Simulation summary

When Co1 Ir1 Mn1 Si1 (space group F$\bar{4}$3m, cubic) (double counting: fixed, kelvin: 600) is calculated with PBEsol+DMFT at 600 K with a fixed double counting, paramagnetic, the paramagnetic DMFT band gap is 0.0 eV, the largest long-lived local moment of the paramagnet along a single axis from dynamical mean-field theory is 3.5 Bohr magnetons and the largest DMFT instantaneous on-site magnetic moment (z component) is 3.68 Bohr magnetons.
We ran G₀W₀@r2SCAN, before the exciton on HT-lithium cobaltate and found that its computed G₀W₀ quasiparticle gap (excitonic effects neglected) is 2.95 eV.